Computed values

With PET-OMat-S (machine-learned potential), we obtain for orthorhombic WRuRhPt [#47] a Hill-averaged shear modulus GH of 160.6 GPa, a VRH-averaged elastic modulus E of 405.9 GPa, a νH of 0.264, a polycrystalline longitudinal sound velocity of 5.511 km/s, a vt (polycrystal) of 3.122 km/s and a Debye temperature ΘD from the average sound velocity of 422.1 K.

With PET-OMAD-S (machine-learned potential), we obtain for Ga4PAs2Bi [Amm2] a Hill-averaged shear modulus GH of 29.07 GPa, a VRH-averaged elastic modulus E of 74.64 GPa, a νH of 0.284, a polycrystalline longitudinal sound velocity of 4.087 km/s, a vt (polycrystal) of 2.245 km/s and a Debye temperature ΘD from the average sound velocity of 258.1 K.